{"compound": "La4Ge7", "space_group": "C2221", "method": "r2SCAN meta-GGA", "mean atomic volume [Å^3/atom]": 24}
{"compound": "GaSbO4", "space_group": "Cmmm, orthorhombic", "method": "DFT-LDA", "ρ_calc [g/cm3]": 6.70, "energy relative to the most stable decomposition products [meV per atom]": -99, "lab value": "GaSbO4 (tetragonal, P42/mnm): density 6.57 g/cm³ (powder, from lattice parameters, X-ray density)"}